{"compound": "clean Co(0001) compared with amorphous SiO2 with an OH density of 4.1 nm⁻²", "system": "initial uptake of tricarbonyl(trimethylenemethane)ruthenium after the inhibitor aniline (100 Pa; a layer with a one-molecule gap in each cell wherever it stays), under 10 Pa of precursor", "method": "transition-state theory on optB88-vdW//r2SCAN+rVV10 (no better than guessing on published processes)", "remark": "r2SCAN+rVV10 missed its lab check on sticking probabilities; first steps on ideal surfaces, not a film's selectivity; one patch of a glass that a learned potential made; the limits are for a further step that takes 1 s or no time; the reference surface relaxed to a lower form; the slab has a lower form; this approach missed its lab check on selectivity; uptake on Co(0001) is rough", "lower limit of log_10[R_uptake(Co(0001))/R_uptake(SiO2)] at 250 °C": 4.7, "lower limit of log_10[R_uptake(Co(0001))/R_uptake(SiO2)] at 350 °C": 4.8, "upper estimate of log10 of the uptake rate on Co(0001) relative to SiO2 at 250 °C": 6.9, "upper estimate of log10 of the uptake rate on Co(0001) relative to SiO2 at 350 °C": 8.7}